Calculated properties

Task: estimate the DFT (r2SCAN) result for B2 Fe2 Mn1 [#65].
Answer: net spin moment 1.39 μ_B/atom

Q: What does DFT (r2SCAN) give for Fe1 Na1 Pd6 [#225]?
A: The net spin moment is 0.64 μ_B/atom.